Simulation summary

## B2 LuRh
r²SCAN+rVV10, for the best-conducting or the mean polarisation results
lowest plasmon excitation energy (polarization-averaged or polarized along the best-conducting direction): 11.76 eV

## orthorhombic Al<sub>4</sub>Li<sub>4</sub>Si<sub>3</sub> in Immm, wavelength: 300, thickness: 10
PBEsol, for the best-conducting or the mean polarisation results
lowest plasmon excitation energy (polarization-averaged or polarized along the best-conducting direction): 14.58 eV

## Th5IrTe4 in C2/m
r²SCAN+rVV10, for the best-conducting or the mean polarisation results
remark: above a zero of ε1 at 2.04 eV that is too damped to count
lowest plasmon excitation energy (polarization-averaged or polarized along the best-conducting direction): 15.93 eV

## orthorhombic BaPtSb<sub>2</sub> in Cmcm
r²SCAN+rVV10, for the best-conducting or the mean polarisation results
remark: above a zero of ε1 at 4.29 eV that is too damped to count
lowest plasmon excitation energy (polarization-averaged or polarized along the best-conducting direction): 11.54 eV

## Mg5Pd in P4/mmm
r²SCAN, for the best-conducting or the mean polarisation results
lowest plasmon excitation energy (polarization-averaged or polarized along the best-conducting direction): 11.02 eV

## orthorhombic AlCdSr in Imma, wavelength: 300, thickness: 10
PBE, for the best-conducting or the mean polarisation results
lowest plasmon excitation energy (polarization-averaged or polarized along the best-conducting direction): 10.22 eV

## hexagonal Au<sub>3</sub>CaP<sub>2</sub> in P6<sub>3</sub>/mmc, wavelength: 633, thickness: 10
PBEsol, for the best-conducting or the mean polarisation results
lowest plasmon excitation energy (polarization-averaged or polarized along the best-conducting direction): 1.66 eV
photon energy at which the interband ε<sub>2</sub> reaches 1 for the best-conducting or the mean polarization: 0.36 eV

## orthorhombic Al<sub>3</sub>GeKZn in Cmcm, wavelength: 633, thickness: 10
PBE, for the best-conducting or the mean polarisation results
lowest plasmon excitation energy (polarization-averaged or polarized along the best-conducting direction): 11.65 eV

## rhombohedral KC<sub>8</sub> (potassium graphite) in R3m
r²SCAN+rVV10, for the best-conducting or the mean polarisation results
lowest plasmon excitation energy (polarization-averaged or polarized along the best-conducting direction): 2.24 eV

## rhombohedral NaS<sub>4</sub>SnTa<sub>2</sub> in R-3m, wavelength: 633, thickness: 10
r²SCAN, for the best-conducting or the mean polarisation results
lowest plasmon excitation energy (polarization-averaged or polarized along the best-conducting direction): 20.09 eV

## ThCr2Si2-type As<sub>2</sub>BaNi<sub>2</sub>
r²SCAN+rVV10, for the best-conducting or the mean polarisation results
lowest plasmon excitation energy (polarization-averaged or polarized along the best-conducting direction): 12.95 eV

## Li6Rh7Al16 in Fm-3m
r²SCAN, for the best-conducting or the mean polarisation results
remark: above a zero of ε1 at 2.40 eV that is too damped to count
lowest plasmon excitation energy (polarization-averaged or polarized along the best-conducting direction): 17.11 eV

## rhombohedral Ga<sub>2</sub>Li<sub>2</sub>Pt in R-3m
r²SCAN+rVV10, for the best-conducting or the mean polarisation results
lowest plasmon excitation energy (polarization-averaged or polarized along the best-conducting direction): 14.87 eV

## hexagonal KNaSn in P6<sub>3</sub>/mmc, wavelength: 1064, thickness: 10
PBEsol, for the best-conducting or the mean polarisation results
lowest plasmon excitation energy (polarization-averaged or polarized along the best-conducting direction): 9.01 eV

## hexagonal CSbTi<sub>2</sub> in P6<sub>3</sub>/mmc, wavelength: 800, thickness: 10
PBEsol, for the best-conducting or the mean polarisation results
remark: above a zero of ε1 at 1.75 eV that is too damped to count
lowest plasmon excitation energy (polarization-averaged or polarized along the best-conducting direction): 16.17 eV

## Sr2Zn3 in Cmcm, wavelength: 555, thickness: 10
PBEsol, for the best-conducting or the mean polarisation results
lowest plasmon excitation energy (polarization-averaged or polarized along the best-conducting direction): 9.75 eV